First-principles data

DFT-r2SCAN predicts that Ca2MnO3 in Immm (+2.4% uniaxial strain along [010]) (remark: doubtful) has a directionally averaged hole effective mass (harmonic mean) of 5.344 m_e.
DFT-PBEsol predicts that SrAg2GeS3Se in P2_1 (remark: doubtful: the gap is so narrow that the bands may be inverted) has a directionally averaged hole effective mass (harmonic mean) of 0.380 m_e.
DFT (LDA) gives a 2D sheet of ScSbSe3 (+0.8% biaxial strain in its plane) a directionally averaged hole effective mass (harmonic mean) of 0.387 m_e.
DFT-r2SCAN gives NaYbSe2 in P6_3/mmc (remark: 4f levels left out) a directionally averaged hole effective mass (harmonic mean) of 0.460 m_e.
DFT-r2SCAN predicts that ZnHfO3 in R3c has a directionally averaged hole effective mass (harmonic mean) of 2.817 m_e.
rVV10 predicts that C18H10Cl2O2Se2 in P-1 (at 2 GPa) (remark: doubtful) has a directionally averaged hole effective mass (harmonic mean) of 4.153 m_e.
DFT-PBEsol gives HgBe4S3Se2 in Imm2 a directionally averaged hole effective mass (harmonic mean) of 0.459 m_e.
MS-B86bl predicts that Sb2O3 (antimony trioxide) in P6_3mc (at 4 GPa) has a directionally averaged hole effective mass (harmonic mean) of 0.842 m_e.
r²SCAN+rVV10 gives SrPbSCl2 in P2/m (on the lattice of SrCaSCl2) (remark: doubtful) a directionally averaged hole effective mass (harmonic mean) of 1.638 m_e.
DFT-r2SCAN predicts that AuInS2 in P4_2/m (-0.5% biaxial strain in the (001) plane) (remark: doubtful: it relaxed to a cell whose proportions differ from the given one's by over 8%) has a directionally averaged hole effective mass (harmonic mean) of 1.110 m_e, an energy difference ΔE with respect to the unstrained lattice of 0.148 meV atom⁻¹ and an average in-plane stress (σxx + σyy)/2 (tensile > 0) of -0.091 GPa.
rVV10 predicts that Pb4Cd2O4BrCl3 in P1 (+0.75% biaxial strain in the (010) plane) has a directionally averaged hole effective mass (harmonic mean) of 1.343 m_e, an energy difference ΔE with respect to the unstrained lattice of 0.579 meV atom⁻¹ and an average in-plane stress (σxx + σyy)/2 (tensile > 0) of 0.559 GPa.
DFT (LDA) predicts that Hf2SnS4Se2 in P3m1 (remark: doubtful: the gap is so narrow that the bands may be inverted) has a directionally averaged hole effective mass (harmonic mean) of 0.281 m_e.